Calculated properties

[LDA] ZrSnSe3S, 2D sheet (remark: doubtful: it includes the strain energy of another functional's geometry): energy of mixing from ZrSnS4 and ZrSnSe4 as such sheets = -5.551 meV/atom